DFT results

Al2SiO5 [Cmcm] | r2SCAN | total-energy difference E − E_P-1: 109.8 meV per atom